Simulation summary

DFT-r2SCAN predicts that triclinic arsenic pentaselenide (space group No. 2) has a shear elastic modulus of 4 GPa and a Young's modulus E of 9 GPa. DFT-r2SCAN predicts that rhombohedral Zr₄MoC₅ (space group No. 166) has a shear elastic modulus of 178 GPa and a Young's modulus E of 433 GPa. DFT-r2SCAN predicts that tetragonal Os₃PtAl₄ (space group No. 123) has a shear elastic modulus of 110 GPa and a Young's modulus E of 286 GPa. r²SCAN+rVV10 predicts that hexagonal Nb₃Se₄ (space group No. 176) has a shear elastic modulus of 47 GPa and a Young's modulus E of 119 GPa. r²SCAN+rVV10 predicts that monoclinic Ge₃Se₄ (space group No. 12) has a shear elastic modulus of 25 GPa and a Young's modulus E of 66 GPa. r²SCAN+rVV10 gives Ho2CdSb4 (space group P-4m2) a shear elastic modulus of 30 GPa and a Young's modulus E of 78 GPa. DFT-r2SCAN predicts that orthorhombic Tb₂Ni₂Al (space group No. 71) has a shear elastic modulus of 37 GPa and a Young's modulus E of 99 GPa. DFT-r2SCAN gives Hf4Fe4Ge7 (space group I4/mmm) a shear elastic modulus of 90 GPa and a Young's modulus E of 222 GPa.